trigonal As1 S2 Y3 (P-3m1, trigonal), (10-10) face, 13.6 Å film / r2SCAN+rVV10 / surface energy: 1.41 J/m²
triclinic Nb4Ru5Ir intermetallic (P-1, triclinic) / PET-OMAD-S (machine-learned potential) / bulk modulus: 250 GPa
La2Pt3InSi4 (P-4m2), neutral La vacancy, 30-atom cell, from the pure elements / PBEsol / ΔEf: 4.72 eV
TiNiSi4 (C2/m), neutral Ti vacancy, 36-atom cell, from the pure elements / r2SCAN / ΔEf: 2.99 eV
tetragonal Mg2Pt4Pd2B (magnesium platinum palladium boride) (I4/mmm, tetragonal), (101) face, 18.6 Å film / HSE06 (remark: doubtful: it includes the strain energy of another functional's geometry) / surface energy: 1.70 J/m²
trigonal Ti3MoAl2 intermetallic (P-3m1, trigonal), (10-10) face, 3.9 Å film / r2SCAN+rVV10+SOC (remark: doubtful: it includes the strain energy of another functional's geometry) / surface energy: 2.56 J/m²
hexagonal Zr3O (zirconium oxide) (P6322, hexagonal), (11-20) face, 5.6 Å film / PBEsol / mean density of states in a window of roughly ±0.2 eV centred on EF: 1.201 states/eV per atom
Ba3IrO7 (P4/mbm), (100) surface, 11.6 Å film / LDA (remark: doubtful) / work function Φ: 4.30 eV
hexagonal Nb2Cu3Al intermetallic (P63/mmc, hexagonal) / PBEsol / average volume per atom: 13.8 Å³/atom
trigonal Al1 Ga3 S2 Se2 (P3m1, trigonal), neutral point defect Ga_Se (site 1 of 2), 32-atom cell, from the pure elements / r2SCAN+D4 (remark: doubtful: it includes the strain energy of another functional's geometry) / ΔEf: 3.34 eV
Sr6Pt2Au (P-31m) / PBEsol / average volume per atom: 37.3 Å³/atom
In2Ga3Sb5 (I-4m2), (100) surface, 6.7 Å film / r2SCAN / computed electronic band gap: 0.21 eV; vs experiment: bulk Ga0.6In0.4Sb (alloy, F-43m): band gap 0.4 eV (polycrystal, 300 K, electrical and optical)
WMoAl2 (P4mm), (110) surface, 9.1 Å film / r2SCAN / computed electronic band gap: 0.00 eV
tetragonal Hf2NiAg3 intermetallic (P4mm, tetragonal), (110) face, 9.7 Å film / HSE06 / computed electronic band gap: 0.00 eV
rhombohedral Sc2InS (scandium indium sulfide) (R-3m, rhombohedral) / r2SCAN / a: 3.573 Å / unit-cell parameter c: 22.66 Å / crystallographic density Dx: 4.709 g/cm^3 / average distance from each atom to its closest neighbor: 2.679 Å / separation of the closest pair of atoms: 2.547 Å
tetragonal Zr6AuAg intermetallic (I4/mmm, tetragonal) / r2SCAN / a: 4.543 Å / unit-cell parameter c: 16.72 Å